First-principles data

When MnPtGa (P63/mmc) (-2.4% biaxial strain in the (0001) plane) is calculated with optB86b-vdW, the N(E) within ~0.2 eV of EF is 0.636 states/eV per atom, the spin polarisation in the vicinity of the Fermi level is -35.19 %, the largest on-site spin moment is 3.283 μB, the E_strained − E_unstrained is 20.83 meV per atom and the mean in-plane stress σ∥ (positive = tensile) is -9.733 GPa.
We ran r²SCAN on PbGePBi (R3m) (on the lattice of PbSnPBi) and found that its N(E) within ~0.2 eV of EF is 0.365 states/eV per atom and its average Fermi velocity is 7.233 10⁵ m/s.
We ran LDA (VWN) on tetragonal ruthenium palladium germanide RuPdGe (#129) and found that its N(E) within ~0.2 eV of EF is 1.296 states/eV per atom.
We ran GGA-PBE on trigonal manganese niobium antimonide MnNbSb2 (#164) and found that its N(E) within ~0.2 eV of EF is 0.619 states/eV per atom, its average Fermi velocity is 2.876 10⁵ m/s, its spin polarisation in the vicinity of the Fermi level is -31.32 % and its largest on-site spin moment is 3.275 μB.
When NiSi2 (Fm-3m) (-1.5% uniaxial strain along [001]) is calculated with GGA-PBEsol, the N(E) within ~0.2 eV of EF is 0.298 states/eV per atom, the average Fermi velocity is 6.569 10⁵ m/s, the E_strained − E_unstrained is 0.693 meV per atom and the tension-positive uniaxial stress is -1.333 GPa.
When HfN (P63/mmc) is calculated with GGA-PBEsol, the N(E) within ~0.2 eV of EF is 0.256 states/eV per atom.
When hexagonal Ta2CP (#194) is calculated with DFT-LDA, the N(E) within ~0.2 eV of EF is 0.287 states/eV per atom.
We ran rev-vdW-DF2 on hexagonal titanium rhenium sulfide TiReS4 (#187) (under 4 GPa pressure) and found that its N(E) within ~0.2 eV of EF is 0.753 states/eV per atom.
When SiC (P63/mmc) is calculated with GGA-PBEsol, the N(E) within ~0.2 eV of EF is 0.117 states/eV per atom and the energy difference ΔE with respect to the R3m phase is 708.3 meV per atom.
We ran BLYP on monoclinic Ta-W compound TaW7 (#12) (-2.25% (001) biaxial strain, out-of-plane dimension fixed) and found that its N(E) within ~0.2 eV of EF is 0.417 states/eV per atom.
We ran DFT-LDA on rhombohedral In4C2Ge (#160) and found that its N(E) within ~0.2 eV of EF is 0.309 states/eV per atom.
We ran GGA-PBEsol on FeNiB2 (Amm2) (+1.5% shear strain between [001] and [010]) and found that its N(E) within ~0.2 eV of EF is 0.456 states/eV per atom, its average Fermi velocity is 3.006 10⁵ m/s, its spin polarisation in the vicinity of the Fermi level is 5.85 %, its largest on-site spin moment is 0.944 μB, its E_strained − E_unstrained is 0.905 meV per atom and its σ_shear is 2.486 GPa.